DFT results

Formula & Symmetry & Method & net magnetization [Bohr magnetons per atom] \\
\hline
BaPtSc$_{2}$O$_{5}$ & P4/mbm & r2SCAN & 0.00 \\
breithauptite (NiSb) & P63/mmc & r2SCAN+rVV10 & 0.00 \\